Q: What does PET-OMAD-S (machine-learned potential) give for Al5P2As3(010) in Cm (4.0 Å thick film)?
A: The surface energy is 0.74 J/m2.

Task: estimate the r2SCAN result for beta-cristobalite SiO2(110) in I-42d (5.3 Å thick film).
Answer: surface energy 1.41 J/m2
Experimentally, SiO2 (amorphous) has a mean surface energy of 0.259 J/m² (296 K, heat of solution).